First-principles data

isolated Mg adatom at the B-type step (triangular microfacet) on Ru(0001)
functional: RPBE
energy at the step's foot relative to the terrace: -0.404 eV